PBEsol predicts that a neutral Hg vacancy in CdHgZnSe3 (Imm2) (30-atom cell) (remark: doubtful: the moment doesn't fit the electron count, so bands are partly filled on this k-mesh) has a net spin magnetic moment per cell of 1.166 μB and a largest local spin magnetic moment μ<sub>spin</sub> of 0.106 μB.